| Formula | Space group | System | Functional | Strain energy per atom [meV per atom] | ⟨σ_∥⟩ (tension positive) [GPa] |
|---|---|---|---|---|---|
| Ta₃Cu₅ | P4/mmm | +2.4% equibiaxial strain in (001) | MACE-MPA-0 (machine-learned potential) | 7.378 | 3.128 |